First-principles data

tetragonal yttrium oxyiodide (P4/nmm) by r2SCAN+D4, averaged at 300 K -> direction-averaged hole mass 0.72 m₀
monoclinic scandium oxybromide (C2/m) by r2SCAN+D4, averaged at 300 K -> direction-averaged hole mass 1.45 m₀